First-principles data

MeOH adsorbed on fluorinated monoclinic ZrO2(-111), with 18.0 F per nm², molecular adsorbate, areal density 0.75 nm⁻²; r2SCAN+rVV10 (remark: the surface is metastable, as it has a lower form; a bond of the surface opens); substrate deformation energy E_def,sub: 0.57 eV; energy cost of distorting the adsorbate from its free geometry to its adsorbed geometry: 0.04 eV; adsorbate-surface interaction energy relative to the deformed fragments: -1.89 eV; nonlocal vdW term of the adsorption energy: -0.22 eV; zero-point vibrational energy difference upon adsorption: 0.09 eV; highest harmonic wavenumber of the adsorbate: 3424 cm-1
bare (111)-oriented iridium surface, C atom (in C14H17Ru; bonded to 3 H and C) of the adsorbed product of the step Ru(EtCp)2 → C14H17Ru* + H* (Ru(EtCp)2 dissociates at a C-H bond of an ethyl's CH3), coverage 0.98 × 10¹⁴ cm⁻²; r2SCAN ΔSCF on r2SCAN+rVV10 geometries (remark: not checked against measurements; the product may have lower forms); core-level C 1s binding-energy shift (relative to C bonded to 3 H and C in gaseous Ru(EtCp)2, after adding the adsorbate-free surface's work function): -0.24 eV; initial-state part of the C 1s shift (relative to C bonded to 3 H and C in gaseous Ru(EtCp)2, after adding the adsorbate-free surface's work function): 1.36 eV; final-state (screening) part of the C 1s shift (relative to C bonded to 3 H and C in gaseous Ru(EtCp)2, after adding the adsorbate-free surface's work function): -1.60 eV
added hydrogen atom in amorphous Ni50Zr50, in one cell, at the highest saddle of the easiest endless path, with nearby atoms Ni 1.57, Zr 2.03, Zr 2.10 Å away; r²SCAN (remark: a learned potential made the glass); imaginary vibrational frequency of H in the fixed host (lowest of three modes): 629 cm⁻¹; H vibrational frequency (host atoms fixed, middle of three modes): 1139 cm-1; highest of the three H vibrational frequencies with host atoms fixed: 1594 cm-1
amorphous Al2O3 with 7.2 OH/nm², reaction [C5H7O2]* + Mo(NMe2)4 → NMe2* + [C5H7O2]Mo(NMe2)3* (Mo(NMe2)4 = tetrakis(dimethylamido)molybdenum) at a full inhibitor layer of acetylacetone (enol) (bound by Hacac + OH* → C5H7O2* + H2O; 3.6 per nm²), 1.11 nm² of surface per supercell; r2SCAN+rVV10 (remark: not checked against measurements; a higher saddle may lie on the way; from a constrained structure, not a true saddle; one patch of a glass that a learned potential made; the slab has a lower form); ETS relative to the separated reactants: 1.55 eV; energy barrier with respect to the adsorbed state: 2.18 eV
polar orthorhombic (Pca21) Hf0.5Zr0.5O2 with Co on 6.25% of the cation sites and compensating vacancies on 3.12% of the O sites, 0 GPa, Hf15Zr15Co2O62 quasirandom supercell, single configuration; r²SCAN (remark: not checked against measurements); mean electronic dielectric constant: 4.84
the reaction CH2NH2* → CH2* + NH2* on Rh(111); RPBE//rev-vdW-DF2; intrinsic activation energy of the surface step, from the adsorbed reactant: 1.61 eV
Ta [#229], 1/2⟨111⟩ dislocation of edge character, slip vector 1/2⟨111⟩ on (110), line sense along ⟨112⟩, dipole configuration with 25 Å between the two cores; PBEsol (remark: not checked against measurements); dislocation core energy per unit length (core radius rc = b): 0.335 eV/Å; E_core + Eel per unit length of dislocation: 1.122 eV/Å; prelogarithmic factor Kb²/4π: 0.420 eV/Å; excess volume per unit length, ΔV/L: 1.3 Å³/Å
amorphous HfO2 (6.7 F nm⁻²), reaction Hf* + 4 F* + 4 Zn(C2H5)2(g) → Hf vacancy + Hf(C2H5)4(g) + 4 ZnF(C2H5)(g) at a top Hf atom (originally bonded to 5 F and 1 O), periodic surface cell, 1.19 nm² in area; RPBE//r2SCAN+rVV10 (remark: r2SCAN+rVV10 missed its lab check on which materials etch; one patch of a glass that a learned potential made; the surface is metastable, as it has a lower form); ΔE_overall per atom removed: 6.53 eV
non-crystalline InGaZnO4, O atom (bonded to 1 In, 1 Ga and 1 Zn; to 1 In, 1 Ga and 2 Zn without the defect; 2.69 Å from the defect) at an O vacancy holding one H (charge -1; as H on metal; the missing O was bonded to 1 In, 1 Ga and 1 Zn; nearest metals Zn at 2.0 Å, In at 2.1 Å, Ga at 2.2 Å, Ga at 2.6 Å and Ga at 2.9 Å); r²SCAN (remark: such values missed their lab check; a learned potential made the glass; it may ionize in a larger cell; metals trap two of the electrons, and in HSE06 such forms are almost never as stable as charge +1; the sign means little, as η is near 1); ¹⁷O quadrupolar coupling constant C_Q: 3.32 MHz; EFG asymmetry parameter η: 0.91
amorphous MoO3, OH coverage 4.1 nm⁻² (native MoOx model), reaction MoCl5 → MoCl4* + Cl* at a full inhibitor layer of aniline (bound by aniline + OH* → C6H6N* + H2O; 2.7 per nm²), 10 Pa gas pressure, 1.46 nm² cell; transition-state theory on rev-vdW-DF2//r2SCAN+rVV10 (remark: not checked against measurements; a structure isn't fully relaxed; from a constrained structure, not a true saddle; one patch of a glass that a learned potential made; with estimated vibrations); log10[k(400 °C)/s⁻¹] for the adsorbed precursor state reacting: 10.3
ruthenium interstitial in amorphous TiO2, q = +4, mean over supercells; PBEsol on r2SCAN geometries (remark: not checked against measurements; a learned potential made the glass; a lower path may be missing); Em for migration 10 Å away from the lowest-energy site: 3.02 eV
dissociation of adsorbed CH3CH2CH into CH3CH2C* and H* on Si-terminated NiSi2(111); RPBE//rev-vdW-DF2 (remark: not checked against measurements); reaction energy at infinite separation of the adsorbed species: 0.55 eV